At the PBEsol+U+V level, distorted infinite-layer CaFeO2 shows a d character of the VBM (PBEsol+U+V) of 29 %, an average U value from linear response theory of 7.28 eV and a metal–ligand Hubbard ⟨V⟩ (LR) of 1.29 eV.